1. PtAu3 (C2/m): EAM (force field) (remark: without LO-TO splitting) highest phonon wavenumber at q = 0 (without LO–TO splitting) 134 cm⁻¹
2. wurtzite AlP, at 0.5 GPa: DFT-HSE06 calculated VBM–CBM gap 2.70 eV [measured: AlP (phase not stated) at ambient pressure: band gap 2.45 eV (approximate)]
3. Pd5 Ta1 (Cmmm), +2.4% (010) biaxial strain: DFT-r2SCAN electronic density of states near the Fermi level (within about 0.2 eV) 0.499 states/eV per atom, E(ε) − E(0) 12.33 meV per atom, average in-plane stress (σxx + σyy)/2 (tensile > 0) 5.173 GPa
4. kesterite-type Cu2ZnGeS4: DFT-PBEsol formation energy -0.50 eV atom⁻¹
5. Pd1 Ta2 (P4/nmm): optB88-vdW formation energy -0.26 eV atom⁻¹
6. Ba2 O9 Sc4 Sr1 (R-3m): TM hole eff. mass (directional harmonic avg.) 1.249 m0
7. N1 Se1 Ti1 Zr1 (R3m), lattice fixed to that of ZrTiCSe: LDA (VWN) electronic density of states near the Fermi level (within about 0.2 eV) 0.588 states/eV per atom, mean Fermi speed 3.893 10⁵ m/s
8. C1 Mo2 Rh1 (P63/mmc): MACE-MPA-0 (machine-learned potential) formation energy -0.10 eV atom⁻¹
9. Nb3Mo5 (Im-3m): DFT-PBEsol compression modulus 247 GPa
10. Cr1 F6 Sb1 (R-3), shear strain of +1.5% between the [1-100] and [0001] directions: AM05+U highest spin magnetic moment among all atomic sites 2.909 Bohr magnetons
11. Si4 Ta2 Ti1 V1 (Pmm2): DFT-HSE06 volume per atom 14.8 Å³ per atom
12. Cd2 Se1 Sn4 Te5 (P3m1), lattice fixed to that of Sn4Ge2SeTe5: DFT (LDA) calculated VBM–CBM gap 0.00 eV